Computed values

Calculations on Y2Zr4O11 [Cc, No. 9] with r²SCAN yield a bulk modulus of 208 GPa.